the gas-phase dissociative ionization e⁻ + GaMe(SMe) → GaMe⁺ + SMe + 2 e⁻ was studied in ωB97M-V//ωB97X-D3(BJ) (remark: not checked against measurements), where its minimum energy thermochemically required for the reaction at 0 K equals 9.55 eV.

the gas-phase dissociative electron attachment e⁻ + CH2=CMeCOOMe → CH3OCO⁻ + CH3CCH2 (parent molecule: methyl methacrylate) was studied in ωB97M-V//ωB97X-D3(BJ) (remark: not checked against measurements), where its minimum energy thermochemically required for the reaction at 0 K equals 3.00 eV.

the gas-phase dissociative electron attachment e⁻ + RhCp(CO)(NMe3) → Rh(CO)(NMe3) + Cp⁻ was studied in ωB97M-V//ωB97X-D3(BJ) (remark: not checked against measurements), where its minimum energy thermochemically required for the reaction at 0 K equals 1.19 eV.

dissociative electron ionisation of an isolated SO₂F molecule into SOF⁺, atomic oxygen and 2 outgoing electrons was studied in B2GP-PLYP-D3(BJ)//ωB97X-D3(BJ) (remark: not checked against measurements), where its minimum energy thermochemically required for the reaction at 0 K equals 13.36 eV.

dissociative electron ionisation of an isolated SiFCl₂Br molecule into SiFCl₂⁺, atomic bromine and 2 outgoing electrons was studied in r2SCAN-D4//ωB97X-D3(BJ) (remark: not checked against measurements), where its minimum energy thermochemically required for the reaction at 0 K equals 12.23 eV.

Within B2GP-PLYP-D3(BJ)//ωB97X-D3(BJ), the gas-phase dissociative electron attachment e⁻ + In(SiMe3)Cl2 → In(SiMe3)Cl + Cl⁻ (remark: not checked against measurements) is found to have a minimum energy thermochemically required for the reaction at 0 K of 0.39 eV.

the vapor-phase ion-pair formation reaction [GaI₃]2 + e⁻ → [GaI₃]⁺ + [GaI₃]⁻ + e⁻ was studied in ωB97M-V//ωB97X-D3(BJ) (remark: not checked against measurements), where its minimum energy thermochemically required for the reaction at 0 K equals 7.96 eV.

the gas-phase dissociative electron attachment e⁻ + ZrH(NHMe)3 → ZrH(NHMe)2 + NHMe⁻ was studied in PBE0-D3(BJ)//ωB97X-D3(BJ) (remark: not checked against measurements), where its minimum energy thermochemically required for the reaction at 0 K equals 3.68 eV.

electron-attachment-induced CO loss from gas-phase RuF(CO)₄ giving RuF(CO)₃⁻ was studied in r2SCAN-D4//ωB97X-D3(BJ) (remark: not checked against measurements), where its minimum energy thermochemically required for the reaction at 0 K equals -1.64 eV.

the dissociative (e,2e) reaction of gas-phase ClO₃F leading to neutral ClO₂F and the O⁺ ion was studied in CCSD(T)//ωB97X-D3(BJ) (remark: not checked against measurements), where its minimum energy thermochemically required for the reaction at 0 K equals 15.61 eV.

Within r2SCAN-D4//ωB97X-D3(BJ), the gas-phase dissociative ionization e⁻ + Ir(MeCp)(cod) → Ir(cod) + MeCp⁺ + 2 e⁻ (cod: 1,5-cyclooctadiene) (remark: not checked against measurements; a ground state's spin is unsure) is found to have a minimum energy thermochemically required for the reaction at 0 K of 12.58 eV.

Within B2GP-PLYP-D3(BJ)//ωB97X-D3(BJ), the gas-phase dissociative ionization e⁻ + GaMe(OH2) → GaMe + H2O⁺ + 2 e⁻ (remark: not checked against measurements) is found to have a minimum energy thermochemically required for the reaction at 0 K of 12.68 eV.

Within B2GP-PLYP-D3(BJ)//ωB97X-D3(BJ), dissociative electron ionisation of an isolated ClO₂ molecule into ClO⁺, atomic oxygen and 2 outgoing electrons (remark: not checked against measurements) is found to have a minimum energy thermochemically required for the reaction at 0 K of 13.21 eV.

Within ωB97M-V//ωB97X-D3(BJ), the gas-phase dissociative electron attachment e⁻ + TiCpMe2 → TiCpMe⁻ + CH3 (remark: not checked against measurements; a ground state's spin is unsure) is found to have a minimum energy thermochemically required for the reaction at 0 K of 2.35 eV.

the gas-phase dissociative ionization e⁻ + Ru(EtCp)(CO) → Ru(CO)⁺ + EtCp + 2 e⁻ was studied in B2GP-PLYP-D3(BJ)//ωB97X-D3(BJ) (remark: not checked against measurements), where its minimum energy thermochemically required for the reaction at 0 K equals 11.50 eV.

the GeF₂⁺ + OH + 2e⁻ channel in electron ionization of gas-phase GeF₂(OH) was studied in ωB97M-V//ωB97X-D3(BJ) (remark: not checked against measurements), where its minimum energy thermochemically required for the reaction at 0 K equals 13.37 eV.

the gas-phase dissociative electron attachment e⁻ + WCpH → WCp⁻ + H was studied in CCSD(T)//ωB97X-D3(BJ) (remark: not checked against measurements; a ground state's spin is unsure), where its minimum energy thermochemically required for the reaction at 0 K equals 2.51 eV.

Within CCSD(T)//ωB97X-D3(BJ), the gas-phase dissociative ionization e⁻ + AlHI2 → AlI2⁺ + H + 2 e⁻ (remark: not checked against measurements) is found to have a minimum energy thermochemically required for the reaction at 0 K of 10.56 eV.

Within B2GP-PLYP-D3(BJ)//ωB97X-D3(BJ), the dissociative (e,2e) reaction of gas-phase VO(NH₂)₂ leading to neutral V(NH₂)₂ and the O⁺ ion (remark: not checked against measurements) is found to have a minimum energy thermochemically required for the reaction at 0 K of 20.64 eV.

the gas-phase ion-pair formation e⁻ + TaCl4(OEt) → TaCl3(OEt)⁺ + Cl⁻ + e⁻ was studied in B2GP-PLYP-D3(BJ)//ωB97X-D3(BJ) (remark: not checked against measurements), where its minimum energy thermochemically required for the reaction at 0 K equals 6.68 eV.

the gas-phase dissociative electron attachment e⁻ + CF2BrI → CF2Br + I⁻ was studied in ωB97M-V//ωB97X-D3(BJ) (remark: not checked against measurements), where its minimum energy thermochemically required for the reaction at 0 K equals -0.90 eV.

Within PBE0-D3(BJ)//ωB97X-D3(BJ), the gas-phase dissociative ionization e⁻ + TaCl3(OEt) → TaCl2(OEt)⁺ + Cl + 2 e⁻ (remark: not checked against measurements) is found to have a minimum energy thermochemically required for the reaction at 0 K of 11.07 eV.

the gas-phase dissociative electron attachment e⁻ + TeH(NHMe) → TeH + NHMe⁻ was studied in PBE0-D3(BJ)//ωB97X-D3(BJ) (remark: not checked against measurements), where its minimum energy thermochemically required for the reaction at 0 K equals 1.55 eV.

the gas-phase dissociative ionization e⁻ + Si(NHMe) → Si⁺ + NHMe + 2 e⁻ was studied in PBE0-D3(BJ)//ωB97X-D3(BJ) (remark: not checked against measurements), where its minimum energy thermochemically required for the reaction at 0 K equals 12.30 eV.